Calculated properties

With LDA, we obtain for a (11-20)-oriented trigonal AlIn2Sb2As surface [P3m1, no. 156] (6.6 Å thin film) an ionization energy of 4.99 eV.
Calculations on a film, in (11-20) orientation, of Bi2Mg2Ca (thickness ~10 Å, As replacing the outermost Bi atoms) with revTPSS yield an ionization energy of 3.88 eV.
Calculations on a (0 1 0)-oriented monoclinic Ga4InAlAs6 surface [Cm, no. 8] (6.1 Å thin film) with LDA yield an ionization energy of 5.30 eV.
With optB88-vdW, we obtain for an isolated sheet of SiP an ionization energy of 6.08 eV.
With HSE06@PBE, we obtain for the (100) surface of CaMgH4 [P21/m] (11.5 Å film) an ionization energy of 6.48 eV.
With PBEsol, we obtain for a (1 1 0)-oriented thortveitite-type V2Cd2O7 surface (5.4 Å thin film) an ionization energy of 7.33 eV.
With HSE06, we obtain for the (11-20) surface of AlBN2 [P3m1] (4.3 Å film) an ionization energy of 5.66 eV.
Calculations on a (0001)-oriented phenacite-type Ge3N4 surface (6.2 Å thin film) with WC yield an ionization energy of 6.11 eV.
With PBE, we obtain for the (11-20) surface of wurtzite InSb [P63mc] (9.2 Å film) an ionization energy of 4.75 eV. In experiments on InSb (F-43m), the ionisation energy is 4.8 eV (sum of gap and electron affinity).
Calculations on a (0 1 0)-oriented monoclinic ordered Hf0.5Zr0.5O2 surface [P2_1/c, no. 14] (7.3 Å thin film) with HSE06@PBE yield an ionization energy of 8.69 eV.
Calculations on a (11-20)-oriented trigonal SnGe2SeTe2 surface [P3m1, no. 156] (6.3 Å thin film) with PW91 yield an ionization energy of 4.92 eV.
With PBEsol, we obtain for an isolated sheet of BiSbSeS2 an ionization energy of 6.02 eV.
With HSE06@PBE, we obtain for an isolated sheet of rhombohedral ordered GaTe0.5Se0.5 [R3m, no. 160] (1 monolayer) (remark: doubtful) an ionization energy of 5.42 eV.
Calculations on a (0 0 1)-oriented surface of clausthalite (PbSe) (9.2 Å thin film) with PBEsol yield an ionization energy of 4.46 eV.
With SCAN, we obtain for a substitutional Sc impurity at the Mo site in a sheet of ordered W0.5Mo0.5S1.5Se0.5 (with 25% scandium) (remark: doubtful) an ionization energy of 5.89 eV.
Calculations on the (100) surface of MgZnHgTe3 [Imm2] (11.2 Å film) with LDA yield an ionization energy of 5.38 eV.
With LDA, we obtain for a (1 0 0)-oriented ferroelectric orthorhombic HfO2 surface (10.5 Å thin film) an ionization energy of 7.22 eV.
With PBE, we obtain for a (1 0 0)-oriented alpha-PbO2-type GeO2 surface (8.6 Å thin film) an ionization energy of 8.37 eV.
With PBE, we obtain for the (11-20) surface of NaLuS2 [R-3m] (3.9 Å film) an ionization energy of 5.48 eV.
Calculations on a (1 1 0)-oriented cubic CrLiCsO4 surface [F-43m, no. 216] (14.5 Å thin film) with r2SCAN (remark: doubtful) yield an ionization energy of 6.64 eV.
With PBE, we obtain for a (11-20)-oriented trigonal Si2CGe surface [P3m1, no. 156] (3.5 Å thin film) an ionization energy of 4.81 eV.
Calculations on a (11-20)-oriented trigonal ordered Ga0.5Al0.5P surface [P3m1, no. 156] (3.9 Å thin film) with HSE06@PBE yield an ionization energy of 6.38 eV.
With PBEsol, we obtain for a (1 1 0)-oriented surface of coloradoite (HgTe) (9.2 Å thin film) an ionization energy of 4.91 eV. Measurements on HgTe (F-43m) find an ionisation energy of 5.5 eV (photoelectric threshold).
With rev-vdW-DF2, we obtain for a sheet of Ge2Sb2Se5 [P-3m1] (1 layer) an ionization energy of 5.48 eV.
Calculations on an isolated sheet of hexagonal MoSeTe [P6_3mc, no. 186] (3-layer stack) with HSE06 (remark: doubtful: the run may have ended in a false, metastable or unconverged electronic or spin state) yield an ionization energy of 3.68 eV.
Calculations on a (0 0 1)-oriented orthorhombic Pb3Se2Te surface [Immm, no. 71] (13.2 Å thin film) with LDA yield an ionization energy of 4.89 eV.
Calculations on a (0 0 1)-oriented B1 RbBr surface (10.2 Å thin film) with PBEsol yield an ionization energy of 5.85 eV.
With PBEsol, we obtain for a (0 1 0)-oriented orthorhombic ScKBr4 surface [Cmmm, no. 65] (21.2 Å thin film) an ionization energy of 6.44 eV.
With LDA, we obtain for a (11-20)-oriented trigonal ordered Mg0.25Cd0.5Zn0.25O surface [P3m1, no. 156] (5.1 Å thin film) an ionization energy of 5.68 eV.
With PBE+D3(BJ), we obtain for a (0 1 0)-oriented orthorhombic Sn3PbO8 surface [Cmmm, no. 65] (10.4 Å thin film) an ionization energy of 7.21 eV.
Calculations on a (0001)-oriented β-Si3N4 surface (4.4 Å thin film) with PBE yield an ionization energy of 5.84 eV.
Calculations on a (11-20)-oriented rhombohedral ordered PbSe0.5Te0.5 surface [R-3m, no. 166] (9.0 Å thin film) with RPBE yield an ionization energy of 4.71 eV.